Computed values

pyrite-type SiN2 (001), film 6.7 angstroms in thickness / TASK / E_vac − E_CBM 1.2 eV
trigonal AlGeO3 (10-10) (P-31m, no. 162), film 16.8 angstroms in thickness / r²SCAN / E_vac − E_CBM 3.1 eV
monoclinic Ag2CdSiS3Te (010) (Cm, no. 8), film 7.9 angstroms in thickness / TM / E_vac − E_CBM 4.1 eV
monoclinic zinc tungstate (001) (P21/c, no. 14), film 10.3 angstroms in thickness / vdW-DF3-opt1 / E_vac − E_CBM 5.1 eV
ScBi2S4Cl (C2/m), (010) surface, 7.8 Å film / r²SCAN / E_vac − E_CBM 4.5 eV
Sb2S2Te (R-3m), sheet, 1 layer / r²SCAN+D4 / E_vac − E_CBM 4.8 eV
orthorhombic Rb3TaSe2Po2 (110) (Fmm2, no. 42), film 8.5 angstroms in thickness / r²SCAN / E_vac − E_CBM 3.0 eV
monoclinic Y2Cu2O5 (010) (C2/m, no. 12), film 3.9 angstroms in thickness / MS-B86bl / E_vac − E_CBM 4.1 eV
orthorhombic germanium(IV) sulfide (010) (Fdd2, no. 43), film 20.7 angstroms in thickness / PBEsol / E_vac − E_CBM 4.5 eV
monoclinic EuSnF7 (100) (P21, no. 4), film 11.8 angstroms in thickness / HSE06 / E_vac − E_CBM 6.6 eV
orthorhombic CdHg2Se2Te (110) (Cmc21, no. 36), film 19.8 angstroms in thickness / sX-LDA / E_vac − E_CBM 5.0 eV
orthorhombic SrSnO3 (Pnma), (001) surface, 11.4 Å film / PBEsol / E_vac − E_CBM 4.6 eV
monoclinic HfSSe (P21/m, no. 11), two-dimensional crystal, layer number N = 1 / HSEsol / E_vac − E_CBM 4.9 eV
LaCuS2 (P3m1), (11-20) surface, 12.1 Å film / HSE12 / E_vac − E_CBM 2.0 eV
monoclinic WMoVSe6 (Cm, no. 8), two-dimensional crystal, 2L / HSE06+D3(BJ) (remark: doubtful) / E_vac − E_CBM 5.0 eV
tetragonal cadmium cyanamide (110) (I-42d, no. 122), film 10.3 angstroms in thickness / r²SCAN+D3(BJ) / E_vac − E_CBM 3.6 eV
monoclinic Bi2Sb4Se4Te5 (Cm, no. 8), two-dimensional crystal, layer number N = 1 / r²SCAN (remark: doubtful) / E_vac − E_CBM 4.5 eV
monoclinic Hf3Ti2S4Se6 (Cm, no. 8), two-dimensional crystal, layer number N = 1 / r²SCAN / E_vac − E_CBM 5.4 eV
TaWReS6, substitutional chlorine impurity at the sulfur site (ClS) (next to 1 Re and 2 W) in a sheet, sublattice concentration 1/30 / TM (remark: doubtful) / E_vac − E_CBM 4.5 eV
NaLiSeO4 (I-4), (100) surface, 5.3 Å film / r²SCAN / E_vac − E_CBM 1.9 eV
orthorhombic CdZnSe2 (100) (Pmn21, no. 31), film 8.2 angstroms in thickness / optPBE-vdW / E_vac − E_CBM 4.4 eV
hexagonal CsY2TlSe4 (11-20) (P-6m2, no. 187), film 6.2 angstroms in thickness / HSE06 / E_vac − E_CBM 2.2 eV
tetragonal Cd2Hg2ZnS5 (100) (I-4m2, no. 119), film 6.1 angstroms in thickness / r²SCAN / E_vac − E_CBM 4.3 eV
SrYAuSe3, (010) film, about 8 Å thick (on the ordered crystal's own axes), with S for the outermost Se / HSE06 / E_vac − E_CBM 3.2 eV
Cs2CuAuI6 (I4/mmm), (100) surface, 12.1 Å film / r²SCAN+D4 / E_vac − E_CBM 5.0 eV
tetragonal zircon BVO (100) (I41/amd, no. 141), film 7.3 angstroms in thickness / r²SCAN / E_vac − E_CBM 4.2 eV
alpha-copper(I) tetrabromoaluminate (101), film 5.0 angstroms in thickness / HSE06 / E_vac − E_CBM 2.7 eV
tetragonal Ba3Lu2O6 (101) (I4/mmm, no. 139), film 4.2 angstroms in thickness / HISS+SOC / E_vac − E_CBM 1.2 eV
beta-CsBiS2 (001) (P21/c, no. 14), film 7.2 angstroms in thickness / HSE06 / E_vac − E_CBM 2.1 eV
monoclinic CuZnGaSe3 (010) (Cm, no. 8), film 4.0 angstroms in thickness / PBEsol / E_vac − E_CBM 3.7 eV
tetragonal BaGeP2 (110) (I-42d, no. 122), film 10.2 angstroms in thickness / PBEsol / E_vac − E_CBM 3.1 eV
tetragonal AgGa2AsSe2 (100) (I-4m2, no. 119), film 4.0 angstroms in thickness / WC / E_vac − E_CBM 4.2 eV